Computed values

GGA-PBEsol gives a tetragonal La2Pd2Sn(1 0 0) slab in P4/mbm, No. 127 (11.7 Å film) a surface energy σ of 1.24 J/m2.
WC gives a tetragonal Ta3Au2(0 0 1) slab in I4/mmm, No. 139 (15.2 Å film) (remark: doubtful: it includes the strain energy of another functional's geometry) a surface energy σ of 2.03 J/m2.
r²SCAN+SOC predicts that the (001) surface of IrPtGe2 in P21/m (12.4 Å film) (remark: doubtful: it includes the strain energy of another functional's geometry) has a surface energy σ of 1.59 J/m2.
r²SCAN+rVV10 gives an orthorhombic YHfNi2Al4(0 1 0) slab in Amm2, No. 38 (4.1 Å film) a surface energy σ of 2.05 J/m2.
HISS gives the (100) surface of CuIn in I4/m (4.7 Å film) (remark: doubtful: it includes the strain energy of another functional's geometry) a surface energy σ of 0.82 J/m2.
HSE predicts that a tetragonal La2Rh2Pd(1 0 0) slab in P4/mbm, No. 127 (3.7 Å film) (remark: doubtful: it includes the strain energy of another functional's geometry) has a surface energy σ of 1.04 J/m2.
r²SCAN predicts that the (001) surface of Mn3P in Cmcm (5.2 Å film) (remark: not the ground state) has a surface energy σ of 1.21 J/m2.
r²SCAN+SOC predicts that the (11-20) surface of Ga3Al2N3P2 in R3m (6.8 Å film) (remark: doubtful: it includes the strain energy of another functional's geometry) has a surface energy σ of 0.67 J/m2.
HISS gives an orthorhombic KAs(0 0 1) slab in P212121, No. 19 (5.8 Å film) (remark: doubtful: it includes the strain energy of another functional's geometry) a surface energy σ of 0.20 J/m2.
N12 gives a monoclinic LiSbS(0 1 0) slab in P21/m, No. 11 (19.6 Å film) (remark: doubtful: the cells may differ in a second way, such as a distortion that only some of them made, so their differences needn't come from the stated change) a surface energy σ of 0.37 J/m2.
GGA-PBEsol predicts that a trigonal Ag3ZnAl6(10-10) slab in P-3m1, No. 164 (10.2 Å film) has a surface energy σ of 0.94 J/m2.
BLYP predicts that an orthorhombic LuNiAl2(0 0 1) slab in Cmcm, No. 63 (13.5 Å film) (remark: doubtful: it includes the strain energy of another functional's geometry) has a surface energy σ of 1.37 J/m2.